First-principles data

Si(100)-(2×1) surface with every surface dimer terminated by one H per atom, etch step (*Si)2(*SiH)SiF + HF(g) → (*Si)2SiF2 + *SiH2 (HF breaking the Si-Si dimer bond; biaxially strained by -2%), 1.14 nm² slab cell by r2SCAN+rVV10 → length of the Si–F bond formed in the reaction, in the product geometry 1.60 Å, length of the Si–H bond formed in the reaction, in the product geometry 1.48 Å
α-cristobalite SiO2(101) with 4.9 single silanols per nm², etch step (*O)2SiF2 + PF3(g) → (*O)SiF3 + *OPF2 (PF3 breaking the Si-O back bond; once the site has reacted with 1 HF), 1.63 nm² cell by r2SCAN+rVV10 → r(Si–F) (newly formed bond, product) 1.57 Å, r(O–P) (newly formed bond, product) 1.62 Å
amorphous Si2N2O with 1.7 NH2, 3.4 OH and 3.4 NH per nm², etch step (*NH)2(*O)Si(OH) + HF(g) → (*NH)2(*O)SiF + H2O(g) (HF replacing OH, with a neighbouring group of the surface as the proton's relay), at the Si that starts bonded to O at 1.62, O at 1.66, N at 1.70 and N at 1.73 Å, whose 1.62 Å bond breaks, 1.18 nm² cell by r2SCAN+rVV10 (remark: its edge-sharing tetrahedra may be unusually reactive; one patch of a glass that a learned potential made; one site of one small amorphous model; the surface is metastable, as it has a lower form) → r(Si–F) (newly formed bond, product) 1.59 Å, r(N–H) (newly formed bond, product) 1.02 Å
4H-SiC(0001), with one H on each top Si atom, etch step (*C)3SiH + HF(g) → (*C)2SiHF + *CH (HF breaking the Si-C back bond), 0.98 nm² cell by r2SCAN+rVV10 (remark: on the hexagonally stacked one of this polytype's two terraces) → r(Si–F) (newly formed bond, product) 1.61 Å, r(C–H) (newly formed bond, product) 1.08 Å
dimer-reconstructed (100) face of Si0.5Ge0.5 with OH bound to each dimer's silicon atom and H to its germanium partner, alternating sides along the row, etch step (*Ge)(*GeH)(*Si)Si(OH) + HF(g) + HF(g) → (*GeH)(*Si)SiF(OH) + *GeH + HF(g) (HF breaking the Si-Ge back bond, with a second HF as the proton's relay), target Si bound before the step to O at 1.66 Å, another Si at 2.36 Å and two Ge neighbours at 2.39 and 2.47 Å, 2.39 Å bond severed, in-plane cell area 1.22 nm² by r2SCAN+rVV10 (remark: one random arrangement of the alloy) → r(Si–F) (newly formed bond, product) 1.61 Å, r(Ge–H) (newly formed bond, product) 1.53 Å
beta-Si3N4 (0001) surface bearing 6.0 NH2 and 6.0 NH per nm², etch step (*N)2(*NH)Si(NH2) + SF4(g) → (*N)2(*NH)SiF + SF3(NH2)(g) (SF4 replacing NH2), 1.50 nm² slab cell by r2SCAN+rVV10 → length of the Si–F bond formed in the reaction, in the product geometry 1.61 Å